Crystal; Symmetry; Theory; Remark; Result
CuFeCrTe4; P4122; r²SCAN; -; Fermi-level density of states g(E_F) in the presence of SOC 0.44 per eV per atom
Ti-V-Mn compound TiV₄Mn₅; No. 123; r²SCAN; -; "absorptive part of the interband relative permittivity at 3 eV 22; absorptive part of the interband relative permittivity at 5 eV 9.7"
Sc-Mg-Pd-Zn compound Sc₂MgPd₂Zn₂; No. 12; r²SCAN; -; "unscreened free-electron (Drude) plasma energy 4.26 eV; minimum unscreened plasma energy over polarizations 3.58 eV; position of the lowest plasmon resonance 12.14 eV; −ε_1/ε_2 at 633 nm 0.44; solar energy absorption of an opaque layer 38 %; visible light transmission (VLT) through a 10 nm film 33 %"
La₂Pt₃Si₅ (lanthanum platinum silicide); No. 72; r²SCAN; -; "absorptive part of the interband relative permittivity at 0.5 eV 62; absorptive part of the interband relative permittivity at 0.75 eV 38; absorptive part of the interband relative permittivity at 1 eV 33; absorptive part of the interband relative permittivity at 1.25 eV 25; absorptive part of the interband relative permittivity at 1.5 eV 20; absorptive part of the interband relative permittivity at 2 eV 17"
Ba-Au-Zn compound Ba₃Au₃Zn₈; No. 12; r²SCAN; -; "Ba-5d N(E_F) per eV per Ba atom 0.58; Au-5d N(E_F) per eV per Au atom 0.046; Zn-3d N(E_F) per eV per Zn atom 0.004"
Mn2FeSn; Imm2; r²SCAN; -; "Mn–Fe nearest-neighbor distance 2.72 Å; shortest Mn–Mn distance 2.72 Å; Mn–Sn nearest-neighbor distance 2.75 Å"
Cs₄Y₃NpSe₈ (cesium yttrium neptunium selenide); No. 166; r²SCAN+rVV10 shifted to the HSE06 gap; -; "n(E ⊥ c) at 589 nm 2.53; refractive index for 589 nm light polarised parallel to the c-axis 2.33"
TlAg₂PtBr₈ (thallium silver platinum bromide); No. 2; r²SCAN+rVV10; -; "Tl-6s N(E_F) per eV per Tl atom 0.72; Tl-6p N(E_F) per eV per Tl atom 0.018; Ag-4d N(E_F) per eV per Ag atom 0.12; Pt-5d N(E_F) per eV per Pt atom 0.11; Br-4p N(E_F) per eV per Br atom 0.21"
ErNaO₆Si₂; No. 15; HSE; 4f levels left out; calculated E_g 6.79 eV
ScGaGe (scandium gallium germanide); No. 65; r²SCAN; -; "perceptual lightness L* 81; a* (CIELAB colour) 3; CIE b* 0.00; C*_ab 3"
LiBF₄·H₂O; No. 52; r²SCAN; -; "electron effective mass for density of states calculations 0.66 mₑ; N_C (300 K) 1.3e+19 cm^-3; energy of the next conduction band above the lowest one 0.57 eV; effective hole mass 23 mₑ; m_h* (DOS) 16 mₑ; valence-band effective DOS at 300 K 1.7e+21 cm^-3"
GeKLaSe₄; No. 4; r²SCAN + spin-orbit coupling; -; "magnitude of the valence-band spin splitting 15 meV; k-linear spin-splitting coefficient of the valence band 0.20 eV Å; spin-orbit-induced spin splitting in the conduction band 0.00 meV"